Ca3MgNi8O16 in Pm; r2SCAN meta-GGA; shear modulus: 60 GPa; Young's modulus: 163 GPa